Computed values

detailed balance with unit sticking on rev-vdW-DF2 run on AlCl adsorbed on Ru(0001) (remark: this method missed its lab check on binding energies) finished: log₁₀ of the desorption rate coefficient in s⁻¹ at 200 °C = -16.3, log₁₀ of the desorption rate coefficient in s⁻¹ at 300 °C = -10.8, log₁₀ of the desorption rate coefficient in s⁻¹ at 400 °C = -6.9
transition-state theory on r2SCAN+rVV10 (no better than guessing on published processes) run on bare W(110) vs. a-Al₂O₃ (7.2 OH/nm²), initial uptake of WOCl4 with no inhibitor, precursor partial pressure 10 Pa (remark: this method missed its lab check on sticking probabilities; first steps on ideal surfaces, not a film's selectivity; one patch of a glass that a learned potential made; the slab has a lower form; this approach missed its lab check on selectivity; uptake on Al2O3 may be too high; uptake on W(110) may be too high) finished: base-10 logarithm of the uptake rate on W(110) relative to Al₂O₃ at 250 °C = 0.0, base-10 logarithm of the uptake rate on W(110) relative to Al₂O₃ at 400 °C = 0.0, base-10 logarithm of the uptake rate on W(110) relative to Al₂O₃ at 550 °C = 0.0
ωB97M-V//r2SCAN+rVV10 run on MoO₂Cl₂ adsorption on clean P4_2/mnm SnO₂(110), coverage 0.78 per nm², reacted: split into MoO2Cl (on O and Sn) and Cl (on Sn), 1 Mo-Cl bond opened (remark: not checked against measurements; depends on the slab's thickness; other products may be lower) finished: reactive adsorption energy E_ads vs. gas-phase adsorbate (more negative = stronger binding) = -3.53 eV
TASK on r2SCAN geometries run on InAs:S (F-43m, [S] = 1.1×10²¹ cm⁻³, 6.25% of the As sublattice), ordered neutral dopants, r2SCAN+rVV10 lattice parameters of the pristine host, spin-orbit coupling neglected (remark: not checked against measurements) finished: EF − EC (rigid-band approximation, undoped host at the same electron concentration) = 1.391 eV, rigid-band DOS at EF of the host at the same n-type carrier concentration = 5.5e+21 per eV per cm³